According to r2SCAN, ordered InTe₀.₅S₀.₅ [Ima2] (under biaxial strain of -1.2% in the (001) plane) has a longest center-to-vertex distance in the In coordination polyhedron of 4.248 angstrom and an out-of-plane strain normal to (001) of 1.165 %.

According to PBEsol, InAlPAs [Pmm2] has a longest center-to-vertex distance in the In coordination polyhedron of 2.601 angstrom.